Calculations on CaY2SnO (P4/mmm) with PBEsol yield a heat of formation of -1.58 eV/atom.
With PET-OMat-S+D3(BJ) (machine-learned potential), we obtain for half-Heusler TiCoAs (F-43m) a heat of formation of -0.88 eV/atom.
Calculations on Li5AuCu4 (Cmmm) with r²SCAN yield a heat of formation of -0.12 eV/atom.
Calculations on YPt2Ga3 (P6/mmm) with PBEsol yield a heat of formation of -0.82 eV/atom.
Calculations on Ti5Cu (Cmmm) with r²SCAN+rVV10 yield a heat of formation of 0.04 eV/atom.
Calculations on W2Ta2Si7Ge (I4mm) with PET-MAD-S 1.6 (machine-learned potential) yield a heat of formation of -0.30 eV/atom.
With optB88-vdW, we obtain for Mo4S3Se2Te3 (P3m1) a heat of formation of -0.57 eV/atom.
With MACE-MPA-0 (machine-learned potential), we obtain for Hf2Ru (P-3m1) a heat of formation of -0.37 eV/atom.
With PBEsol, we obtain for MgHg2O3 (P3m1) a heat of formation of -1.01 eV/atom.
Calculations on MgHg2MnTe4 (P-4m2) with r²SCAN (remark: not the ground state) yield a heat of formation of -0.50 eV/atom.
Calculations on YTiSb (P4/nmm) with PBEsol yield a heat of formation of -0.82 eV/atom.
Calculations on HgAlSeI (P3m1) with HSE06 yield a heat of formation of -0.65 eV/atom.
Calculations on Zr3TeSe2 (R32) with r²SCAN+rVV10 yield a heat of formation of -1.38 eV/atom.
With HSE06, we obtain for Sc3Ru2Ni (P4/mmm) a heat of formation of -0.72 eV/atom.
Calculations on Hf2Ti2P (P-3m1) with MACE-MPA-0 (machine-learned potential) yield a heat of formation of -0.32 eV/atom.
Calculations on HfSe2Br2 (C2/m) with rVV10 yield a heat of formation of -1.20 eV/atom.